[non-SCC DFTB (tight binding)] wurtzite BN, +0.75% (0001) biaxial strain: lowest optical-branch frequency at the BZ center (negative for an imaginary mode) = 459.8 cm-1